Calculated properties

With r²SCAN, we obtain for tetragonal CsPb₂F₅ in I4/mmm, No. 139 (under uniaxial strain of +0.8% in the [100] direction) a static dielectric constant κ of 21.2.
With GGA-PBEsol, we obtain for monoclinic Lu₄N₂S₂Se in C2/m, No. 12 a static dielectric constant κ of 15.4.